crystal  space group  case  functional  surface energy [J/m²]
MgHg2SSe2  Cmc21  (010) surface, 10.9 Å film  DFT-HSE06  0.3